optB88-vdW gives Na4Br3Cl [Pm-3m] (-1% biaxial strain in the (001) plane) a hole mass (harmonic mean over directions) of 1.048 m_e, an energy relative to the unstrained cell of 1.029 meV/atom and a mean in-plane stress, positive in tension of -0.586 GPa.
DFT (PBEsol) gives LiCd5O3F5 [R3m] (+0.5% biaxial strain in the (0001) plane) (remark: doubtful) a hole mass (harmonic mean over directions) of 1.751 m_e.